Calculated properties

At the PBEsol ΔSCF on r2SCAN+rVV10 geometries level, a surface Cu atom (bonded to 9 Cu, and to N of the adsorbate; 0.2 Å above the adsorbate-free surface's top heavy atom; one of 2 alike) beside the adsorbed product of the step SiMe3* → SiMe2* + Me* (earlier: SiMe3(NMe2) dissociates at its bond to NMe2) on clean Cu(111) (coverage 1.14 × 10¹⁴ cm⁻²) (remark: its lab check passed, but had no case like this; the product may have lower forms) shows a binding energy of the Cu 2p3/2 photoemission line (zero at the Fermi level, calibrated using one measured line) of 932.47 eV and a ΔBE(Cu 2p3/2) vs. the substrate peak of -0.34 eV.